Computed values

At the PBE level, Si-site In in B20 cobalt monosilicide (P213) (substituted fraction x = 1/16) (remark: doubtful) shows a substitution energy of 2.66 eV.

At the LAK level, Ge-site Sb in GeSi4C (P3m1) (substituted fraction x = 1/4) (remark: doubtful: it includes the strain energy of another functional's geometry) shows a substitution energy of 0.82 eV.

According to LDA, S-site I (next to 3 Mo) in TiMoS4 (P-6m2) (substituted fraction x = 1/16) (remark: doubtful: it includes the strain energy of another functional's geometry) has a substitution energy of 0.97 eV.

According to MACE-MPA-0 (machine-learned potential), Mo-site Fe (next to 3 S and 3 Te) in Mo2SSeTe2 (P3m1) (substituted fraction x = 1/8) (remark: doubtful: it includes the strain energy of another functional's geometry) has a substitution energy of 1.71 eV.

At the r2SCAN level, Mo-site Nb in a sheet of WMoO4 (substituted fraction x = 1/6) shows a substitution energy of -1.36 eV.

According to PBE, S-site Se in Hf2S (dihafnium sulfide) (P63/mmc) (substituted fraction x = 1/8) has a substitution energy of 0.79 eV.

According to PBEsol, S-site Br (3-fold site) in Mo4AlS8 (I-4m2) (substituted fraction x = 1/16) has a substitution energy of 0.61 eV.

At the PBEsol level, Mg-site Sb (site 1 of 3) in Mg3PAs (Pm) (substituted fraction x = 1/18) shows a substitution energy of 3.00 eV.